Simulation summary

- aluminum (Al) in Fm-3m, adsorbed atomic Cl on the (111) surface, unreconstructed, with the B step (close-packed, with a triangular microfacet), on the vicinal (332) surface with terraces 13.1 Å wide, one Cl per 8.5 Å of step, with Cl at the step, bonded to 1 Al of the terrace and 1 Al of the step's edge: DFT (PBEsol) (remark: not checked against measurements; on a coarse k-mesh; may be a saddle) energy relative to the most stable step site 0.20 eV